Computed values

## tetragonal tantalum diarsenide in I4/mmm, no. 139
PBEsol results
B$_0$: 160 GPa

## FePtPd2Ni4 in Pmm2
EAM (force field) results
B$_0$: 169 GPa

## trigonal ScTaS$_2$ in P$\bar{3}$m1, no. 164
SevenNet-l3i5 (machine-learned potential) results
B$_0$: 127 GPa

## platinum
PBEsol results
B$_0$: 285 GPa
expt.: bulk modulus 278.3 GPa (298 K, isothermal)

## trigonal Co$_4$Rh$_3$Al$_7$ in P3m1, no. 156
SevenNet-l3i5 (machine-learned potential) results
B$_0$: 147 GPa

## rhombohedral Y$_2$Sc$_4$AlN$_7$ in R3m, no. 160
PET-OMat-S (machine-learned potential) results
B$_0$: 183 GPa

## monoclinic Ta$_3$W$_2$C$_5$ in C2/m, no. 12
PET-OMat-S (machine-learned potential) results
B$_0$: 323 GPa

## monoclinic Fe$_3$CoNi$_2$ in C2/m, no. 12
SevenNet-0 (machine-learned potential) results
B$_0$: 145 GPa